Simulation summary

[r2SCAN+rVV10] amorphous Al₂O₃ surface with an OH density of 7.2 nm⁻², bis(tert-butylimido)bis(dimethylamido)molybdenum adsorbed on a full inhibitor layer of ethanol (bound by EtOH + OH* → C2H5O* + H2O; 5.4 per nm²), less one molecule per cell,, 1.11 nm² cell (remark: crowded by its periodic images; one patch of a glass that a learned potential made; the slab has a lower form): minimum H(molecule)–Al(surface) distance = 2.65 Å, z-position of the precursor Mo relative to the top heavy atom of the undisturbed layer = 1.8 Å, net charge of the adsorbed molecule by Bader charge analysis = 0.01 e